Calculated properties

Ti₅Si₃ (space group P6₃/mcm, #193), nearest-neighbor Cᵢ–V_Ti pair, vacant Ti 6g position | r²SCAN + defect scattering theory (remark: not checked against measurements; only the initial slope, as a whole at.% may add far less; probably only metastable against splitting into two defects) | direction-averaged residual resistivity per atomic percent in the dilute limit: 101 μΩ cm per at.% | a-axis residual resistivity per atomic percent in the dilute limit: 128 μΩ cm per at.% | residual resistivity increase per at.% of defects along [001], dilute limit: 47.1 μΩ cm per at.%
CoSi₂ (space group Fm3̄m, #225), point defect Fᵢ, displacing one Co atom from its lattice site | PBEsol + defect scattering theory (remark: not checked against measurements; less reliable, as a host atom has left its site) | specific residual resistivity (dilute limit): 27.9 μΩ cm per at.%
Al₃Zr (space group I4/mmm, #139), nearest-neighbor Oᵢ–V_Al pair, Al vacancy on the 4d site, D0_23 structure | PBEsol + defect scattering theory (remark: not checked against measurements) | direction-averaged residual resistivity per atomic percent in the dilute limit: 31.5 μΩ cm per at.%
HfSi2 (space group Cmcm), interstitial O next to a vacancy of Si, vacancy on the 4c Si site whose nearest neighbor is Si at 2.58 Å | LAK + defect scattering theory (remark: not checked against measurements) | direction-averaged residual resistivity per atomic percent in the dilute limit: 53.2 μΩ cm per at.%
Al₂Ti (space group Cmmm, #65), nearest-neighbor Cᵢ–V_Al pair, vacancy on the 2d Al site, in a hole beside the vacant site, with the a axis shorter than b | RPBE + defect scattering theory (remark: not checked against measurements; probably only metastable against splitting into two defects) | direction-averaged residual resistivity per atomic percent in the dilute limit: 16.4 μΩ cm per at.%